When the exchange reaction SiHCl3(g) + SiH2Cl2(g) → SiCl4(g) + SiH3Cl(g) is calculated with r2SCAN-D4//ωB97X-D3(BJ) (remark: not checked against measurements), the 298 K reaction enthalpy is 6.8 kJ/mol.

We ran rev-vdW-DF2//r2SCAN+rVV10 on initially clean Cu(111) after adsorption of 1.5 N atoms per nm² (cell area 0.66 nm²) (remark: r2SCAN+rVV10 missed its lab check on level shifts) and found that its work function Φ is 5.34 eV and its ΔΦ relative to the unmodified surface is 0.28 eV.

We ran rev-vdW-DF2 on the reaction CH3C(CH3)N* → CH3C(CH2)N* + H* on Si-terminated NiSi2(111) (remark: not checked against measurements) and found that its energy change of the surface reaction, each species adsorbed on its own is -0.03 eV.

We ran HISS on Cl(i) in Si (spin state with total moment 0 μB for defect charge +1 and 1 μB for defect charge 0) (remark: depends on the cell's size) and found that its mass-weighted displacement ΔQ between charge states +1 and 0 is 0.51 amu^½ Å and its peak atomic displacement for the +1/0 charge-state pair is 0.04 angstrom.

We ran RPBE + transition-state theory with r2SCAN vibrations on V(Rh) in orthorhombic Rh2Si (Pnma) (remark: the same calculation in r2SCAN missed its lab check on diffusion in compounds) and found that its log10 of the defect diffusion coefficient along the b axis in cm²/s at 300 °C is -9.5.

We ran HSE06 on Si-doped wurtzite Al0.75Sc0.25N with Si on 18.8% of cation sites and charge-compensating vacancies on 6.25% of cation sites (zero pressure, one Al24Sc12Si9N48 SQS) (remark: this method missed its lab check) and found that its theoretical E_gap (counting any defect levels) is 3.85 eV.

When rutile TiO2 with 2 La_Ti and 1 V_O per 16-f.u. cell (lowest-energy arrangement identified, zero stress, space group P1, ideal rutile cell setting with a ≤ b) is calculated with PBEsol on r2SCAN+rVV10 geometries (remark: not checked against measurements; the rutile cell is partly reconstructed; the rutile cell can't hold a distortion that may lower it), the average a-axis dynamical effective charge of oxygen is -2.73 e, the avg. O Born effective charge (BEC, bb component) is -2.76 e and the mean Born effective charge Z*cc of O is -3.20 e.

We ran r2SCAN+rVV10 on iPrOH adsorbed on a free monolayer of h-BN (coverage 0.74 per nm², intact) and found that its slab deformation energy is 0.01 eV, its adsorbate distortion energy is 0.00 eV, its interaction energy of the strained adsorbate and surface in the distortion/interaction analysis is -0.32 eV and its change in nonlocal dispersion energy on adsorption is -0.20 eV.

When ethanol adsorbed on amorphous MoO3 surface bearing 4.1 OH groups per square nanometer, a model of the native oxide on Mo metal (1.46 nm² slab cell, gas phase at 10 Pa) is calculated with transition-state theory on ωB97M-V//r2SCAN+rVV10 (remark: not checked against measurements; one patch of a glass that a learned potential made), the log10(θ) at adsorption-desorption equilibrium for the intact molecule, 250 °C, reactions ignored is -3.8.

When a Zn atom (bonded to 4 O; 3.06 Å from the defect) at an O vacancy (charge +2; the missing O was bonded to 2 In and 2 Zn; nearest metals Zn at 2.3 Å, In at 2.5 Å, Zn at 3.1 Å, Ga at 3.3 Å and In at 3.3 Å) in reduced-density amorphous InGaZnO4 (ρ = 5.24 g cm⁻³) is calculated with r2SCAN (remark: such values missed their lab check; a learned potential made the glass), the ⁶⁷Zn NMR quadrupolar coupling parameter C_Q is -33.0 MHz and the EFG asymmetry parameter η is 0.66.

We ran DD-RSH-CAM on Ca on C's site in 4H-SiC (P63mc) (on the 2b site with 4 Si neighbours at a mean 1.88 Å) and found that its distance between Ca and its nearest neighbor Si in the +1 charge state is 2.41 angstrom, its Δr(Ca) from the lattice site, q = +1 is 0.95 angstrom, its distance between Ca and its nearest neighbor C in the 0 charge state is 2.21 angstrom, its Δr(Ca) from the lattice site, q = 0 is 1.50 angstrom, its distance between Ca and its nearest neighbor C in the -1 charge state is 2.40 angstrom and its Δr(Ca) from the lattice site, q = -1 is 0.88 angstrom.

When polar orthorhombic (Pca21) HfO2 with Si on 3.12% of the cation sites and uncompensated vacancies on 3.12% of the O sites (stress-free, one quasi-random Hf31SiO62 cell, uniform polarization reversal with the polar and spacer layers swapping roles) is calculated with HSE06 on r2SCAN+rVV10 geometries, the theoretical E_gap (at the transition state) is 2.18 eV.